Computed values

Compound; Space group; Theory; Remark; Directional harmonic mean hole mass ⟨1/mh*⟩⁻¹ [m0]
Fe2SbAsS2; P21, #4; r2SCAN; -; 1.148
K3CsSe5S; P1, #1; PBEsol; doubtful; 1.831